Q: What does r²SCAN give for borosilicate glass with 4 B per 15 Si and one extra Ag atom (q = +1, ensemble mean over amorphous models, lowest-energy site in each) (remark: this method missed its lab check; the glass is a bond-switching model)?
A: The shortest interatomic distance from Ag is 2.45 Å.